Computed values

1. Ga2AlP2Sb in Cm: PBEsol (remark: without LO-TO splitting) top optical phonon 424 cm-1
2. YGe2NbO6 in Amm2: PBEsol (remark: without LO-TO splitting) top optical phonon 772 cm-1
3. Sc3Ir2Co in P-3m1: MACE-MPA-0 (machine-learned potential) (remark: without LO-TO splitting) top optical phonon 256 cm-1
4. Au2Cu3Al2 intermetallic in C2/m: PET-OMAD-S (machine-learned potential) (remark: without LO-TO splitting) top optical phonon 335 cm-1
5. In4PAs2Sb in I-42m: SevenNet-l3i5 (machine-learned potential) (remark: without LO-TO splitting) top optical phonon 294 cm-1
6. WMo2O6 (tungsten molybdenum oxide) in P42/mnm: PBEsol (remark: without LO-TO splitting) top optical phonon 742 cm-1
7. Sc2InS in R-3m: PBEsol (remark: without LO-TO splitting) top optical phonon 369 cm-1
8. BaAuIn2Ge (barium gold indium germanide) in I4mm: PBEsol (remark: without LO-TO splitting) top optical phonon 190 cm-1
9. Ti2Pd2Sn intermetallic in R-3m: PBEsol (remark: without LO-TO splitting) top optical phonon 224 cm-1
10. Nb2Mo3 intermetallic in R-3m: MACE-MPA-0 (machine-learned potential) (remark: without LO-TO splitting) top optical phonon 235 cm-1
11. Ti2GeN in R-3m: PET-OMat-S (machine-learned potential) (remark: without LO-TO splitting) top optical phonon 575 cm-1
12. Ta4WMn5 intermetallic in P4/mmm: PET-OMat-S (machine-learned potential) (remark: without LO-TO splitting) top optical phonon 281 cm-1
13. C2GaGeTa4 in P-6m2: SevenNet-l3i5 (machine-learned potential) (remark: without LO-TO splitting) top optical phonon 558 cm-1
14. RuIr2Cu2Al4 intermetallic in I-4m2: SevenNet-0 (machine-learned potential) (remark: without LO-TO splitting) top optical phonon 355 cm-1
15. AuAlS2 (gold aluminum sulfide) in P2/c: PBEsol (remark: without LO-TO splitting) top optical phonon 442 cm-1
16. Zr2TiZn3 in P4/mmm: PBEsol (remark: without LO-TO splitting) top optical phonon 234 cm-1
17. ordered AlAs0.2Sb0.8 in Imm2: MACE-MPA-0 (machine-learned potential) (remark: without LO-TO splitting) top optical phonon 302 cm-1
18. Se2SnTe2Ti in P2/m: rVV10 (remark: without LO-TO splitting) top optical phonon 242 cm-1
19. LaNiO6I in P312: PBEsol (remark: without LO-TO splitting) top optical phonon 674 cm-1
20. ordered Sr0.25Ca0.75Cu in P3m1: SevenNet-l3i5 (machine-learned potential) (remark: without LO-TO splitting) top optical phonon 220 cm-1
21. CaCuBi intermetallic in P63mc: MACE-MPA-0 (machine-learned potential) (remark: without LO-TO splitting) top optical phonon 187 cm-1
22. Fe3As (iron arsenide) in P63/mmc: MACE-MPA-0 (machine-learned potential) (remark: without LO-TO splitting) top optical phonon 196 cm-1
23. V2CoNi2Si4 (vanadium cobalt nickel silicide) in P3m1: PBEsol (remark: without LO-TO splitting) top optical phonon 365 cm-1
24. TiCo6Si6 (titanium cobalt silicide) in P6/mmm: PBEsol (remark: without LO-TO splitting) top optical phonon 499 cm-1